Simulation summary

At the RPBE on rescaled PBEsol geometries level, triangular Ti_15 adatom clusters on the (0001) surface of hexagonal titanium in #194 (one enclosed by square-microfacet (A) steps and the other by triangular-microfacet (B) steps, both one atom high on bulk lattice sites, without reconstruction, 6×6 slab supercell) (remark: not checked against measurements; includes the corners and the periodic images) shows an E(A-step island) − E(B-step island) of 10.0 meV and an energy of the A-step island relative to the B-step island, per interatomic spacing along the perimeter of 0.6 meV.